First-principles data

crystal; symmetry; theory; result
orthorhombic Ba2SiP3; Cmce; r2SCAN+rVV10; "Drude plasma frequency 2.64 eV; rms Fermi velocity ⟨v_F²⟩^(1/2) 4.42 ×10⁵ m/s; ρλ 36.7 ×10⁻¹⁶ Ω m²; lowest plasma frequency ωp 0.80 eV; Drude plasma energy (maximum over directions) 4.28 eV; ρλ product along the best axis 15.8 ×10⁻¹⁶ Ω m²"
K2Sc2ZrTe6; C2/m; r2SCAN+rVV10; average electron effective mass 0.68 m_e
orthorhombic Ti2Mo4Si5; Ibam; DFT-r2SCAN; "number of 3d electrons per titanium atom in filled states 2.9; occupied Ti 3d band centre relative to EF -2.18 eV; number of 4d electrons per molybdenum atom in filled states 5.5; occupied Mo 4d band centre relative to EF -3.04 eV; number of 3p electrons per silicon atom in filled states 2.8; occupied Si 3p band centre relative to EF -4.17 eV"
tetragonal La2RhAgC; P4/mmm; DFT-r2SCAN; "number of 5d electrons per lanthanum atom in filled states 2.1; occupied La 5d band centre relative to EF -2.27 eV; number of 4f electrons per lanthanum atom in filled states 0.2; occupied La 4f band centre relative to EF -2.06 eV; number of 4d electrons per rhodium atom in filled states 8.0; occupied Rh 4d band centre relative to EF -2.94 eV"
A15 Mo3Ir; -; DFT-r2SCAN; "interband ε2 at 3 eV 23; interband ε2 at 5 eV 17"
tetragonal PuOF (plutonium oxyfluoride); P4/nmm; r2SCAN+U; magnetic moment per atom 0.0 μB per atom
orthorhombic MgCd3O4; Pmmm; DFT-r2SCAN; "nearest-neighbour Mg–O distance 2.19 Å; nearest-neighbour Cd–O distance 2.28 Å"
Ba2Pt3AuBi4; P-4m2; r2SCAN+rVV10; "interband ε2 at 3 eV 9.8; interband ε2 at 5 eV 8.6"